{"compound": "α-cristobalite SiO2(101) with 4.9 single silanols per nm²", "system": "band of the Si-O stretch of OH bonded to Hf and Si (mixed with the motion of the slab's own bonds; one mode per cell) at the reacting site after the step Hf-O-H* + SiH3(NiPr2) → Hf-O-SiH3* + HNiPr2 (earlier: HfCl4 binds at O-H and loses Cl as HCl, then H2O replaces the grafted group's Cl with OH, releasing HCl (three times)), 1.6 nm² cell", "method": "rev-vdW-DF2", "remark": "not checked against measurements; the product may have lower forms", "surface-normal component of the infrared intensity per cell [km/mol]": 83}
{"compound": "otherwise H-covered Si(001)-2×1", "system": "band of the antisymmetric Ge-H stretch of GeH3 bonded to Ge (2 modes per cell) at the reacting site before the step GeH3* → GeH* + H2(g) (at the two atoms of one dimer (Ge-GeH3 and Ge-H)), 2.4 nm² cell", "method": "rev-vdW-DF2", "remark": "not checked against measurements", "surface-normal component of the infrared intensity per cell [km/mol]": 8.9}
{"compound": "hydroxyl-terminated monoclinic HfO2(-111) with 2.3 terminal and 2.3 bridged OH per nm²", "system": "band of the wag of CH2 bonded to C and S (mixed with the rock of CH3 bonded to C; one mode per cell) at the reacting site after the step OH* + EtSH → SEt* + H2O, slab model with a cell area of 1.3 nm²", "method": "DFT-PBEsol", "remark": "not checked against measurements; the product may have lower forms", "surface-normal component of the infrared intensity per cell [km/mol]": 4.1}
{"compound": "β-Si3N4(0001) covered with NH2 (6.0 nm⁻²) and NH (6.0 nm⁻²)", "system": "band of the rock of CH3 bonded to Si (the 2nd highest in wavenumber of 3 such; one mode per cell) at the reacting site after the step N-H* + SiMe3Cl → N-SiMe2Cl* + CH4, slab model with a cell area of 1.5 nm²", "method": "DFT-PBEsol", "remark": "not checked against measurements; the product may have lower forms; rough, from few k-points", "sum of the two in-plane components of the infrared intensity per cell [km/mol]": 73}
{"compound": "unpassivated Ge(100) reconstructed into asymmetric dimers with p(2×2) periodicity", "system": "band of the Hf-Cl stretch of Cl bonded to Hf (2 modes per cell) at the reacting site after the step HfCl4 → HfCl3* + Cl*, slab model with a cell area of 1.3 nm²", "method": "r2SCAN+rVV10", "remark": "not checked against measurements; this method's intensities are noisy on Si and Ge, and weak ones by twofold or more; the product may have lower forms", "surface-normal component of the infrared intensity per cell [km/mol]": 34}
{"compound": "hydroxylated α-Al2O3(0001), with 15.3 bridging OH per nm²", "system": "band of the bend of OH bonded to two Al (the higher in wavenumber of 2 such; 2 modes per cell) at the reacting site after the step O-H* + HfCl4 → O-HfCl3* + HCl, 1.4 nm² cell", "method": "r2SCAN+rVV10", "remark": "not checked against measurements; the product may have lower forms", "surface-normal component of the infrared intensity per cell [km/mol]": 37}
{"compound": "clean Si0.5Ge0.5(001)-2×1", "system": "band of the rock of GeH3 bonded to Si (mixed with the motion of the slab's own bonds; 2 modes per cell) at the reacting site after the step GeH4(g) → GeH3* + H* (at the two atoms of one dimer (bare Si and bare Si)), 2.5 nm² cell", "method": "DFT-PBEsol", "remark": "not checked against measurements; the product may have lower forms; rough, from few k-points", "sum of the two in-plane components of the infrared intensity per cell [km/mol]": 45}
{"compound": "Si2N2O (amorphous surface, NH2: 1.7 nm⁻², OH: 3.4 nm⁻², NH: 3.4 nm⁻²)", "system": "band of the bend of OH bonded to Si (mixed with the rock of NH2 bonded to Si; the 3rd highest in wavenumber of 3 such; one mode per cell), slab model with a cell area of 1.2 nm²", "method": "DFT-PBEsol", "remark": "not checked against measurements; one small patch, and a learned potential made the glass; rough, from few k-points", "sum of the two in-plane components of the infrared intensity per cell [km/mol]": 160}
{"compound": "AlN(10-10) surface with each top-layer Al capped by one NH2 and each top-layer N by one H", "system": "band of the antisymmetric C-H stretch of CH3 bonded to N (the higher in wavenumber of 2 such; 3 modes per cell) at the reacting site after the step N-H* + Hf(NMe2)4 → N-Hf(NMe2)3* + HNMe2, slab model with a cell area of 0.9 nm²", "method": "DFT-PBEsol", "remark": "not checked against measurements; the product may have lower forms", "surface-normal component of the infrared intensity per cell [km/mol]": 19}